Simulation summary

crystal, space group, system, theory, result, experiment
Li3Hf7Ir7Cu3Ga3Sb4, R3, -, r²SCAN, calculated bandgap 0.92 eV, -
Sc2SbS (013), "Pnma, #62", -, r²SCAN, surface energy γ 0.94 J m-2, -
InAsO4, Pbcn, -, r2SCAN+rVV10, bulk modulus B 191 GPa, -
orthorhombic Mo2C (111), -, -, RPBE, RPBE adsorption energy of H -0.81 eV, -
LiCuO (001), "I4/mmm, #139", -, PBEsol, surface energy γ 0.52 J m-2, -
MnSn2, "I4/mcm, #140", -, r²SCAN, bulk modulus B 56 GPa, -
InAlO3 (0001), "R-3, #148", -, r²SCAN, VBM depth below vacuum 5.93 eV, -
B8 BaO, -, -, evGW0 from r2SCAN, Eg^dir (evGW₀) 4.40 eV, "BaO (NaCl type, Fm-3m): smallest direct gap = 3.98 eV (single crystal, 2 K, direct gap at X point)"
GaTe, "R-3m, #166", -, "an optimally tuned hybrid (PBE-based, with a spin-orbit correction)", min. direct gap minus Eg (optimally tuned hybrid DFT) 0.45 eV, -
Cu3Ga4Se8, Pm, -, r2SCAN+rVV10, mass density 5.49 g/cm3; energy above the convex hull of competing phases 13 meV/atom; energy of cohesion 3.63 eV atom⁻¹; N(EF) 0.40 per eV per atom, -
SrSc3Mg2, P-6m2, -, r2SCAN+rVV10, mean atomic volume 27.4 Å3/atom, -
PbMg4Zn14Sn3Te2O32, "C2, #5", Li_Zn, "r2SCAN, against HSE06's band edges", acceptor ionisation energy (EA − EV) 1.15 eV; energy separation between the deepest defect level and the nearest band edge 1.15 eV, -